Calculated properties

| Formula | Space group | Case | Theory | Remark | Electron affinity [eV] |
|---|---|---|---|---|---|
| BaLaAgS3 | P2_1/m | (010) surface plane, 4.2 Å film | BLYP | - | 1.34 |
| CrGeO4 | I4_1md | (100) surface plane, 9.3 Å film | HSE06 | doubtful | 6.42 |
| CsMnBiCl6 | P312 | (11-20) surface, 6.8 Å film | HISS | - | 2.90 |
| Fr2AsOF5 | I4mm | (100) surface, 9.5 Å film | r2SCAN | doubtful: the cell isn't fully relaxed | 2.16 |